amorphous InGaZnO4 with a low mass density of 5.24 g cm⁻³, O atom (bonded to 1 Ga and 2 Zn at 1.83 to 2.01 Å), defect-free, melt-quenched sample 5 by LAK on r2SCAN geometries (remark: such values missed their lab check; a learned potential made the glass) → oxygen-17 quadrupolar coupling C_Q -4.44 MHz